{"compound": "rhombohedral B₅PAs₃Sb", "space_group": "R3m, #160", "method": "DFT (PBEsol)", "calculated smallest direct gap [eV]": 1.471}